Task: estimate the LDA (VWN) result for ZrZn (space group Pnma).
Answer: computed energy gap 0.00 eV